HSE06 ΔSCF on r²SCAN geometries run on InGaZnO4 (amorphous), Zn atom (with a share of the trapped electrons; neighbours O at 1.97, 2.02 and 2.07 Å; nearest metal Zn at 2.38 Å; 2.65 Å from the defect) at interstitial H (charge -1; as a hydroxyl; nearest metals Zn at 2.5 Å, Ga at 2.7 Å, Zn at 2.7 Å, In at 2.8 Å and Zn at 2.8 Å) (remark: not checked against measurements; a learned potential made the glass; metals trap two of the electrons, and in HSE06 such forms are almost never as stable as charge +1; includes a lasting rearrangement of the glass; without the cell's charged background, about 0.2 eV higher per unit of positive charge) finished: core-level Zn 2p binding-energy shift (relative to its element's mean in the defect-free film) = 0.16 eV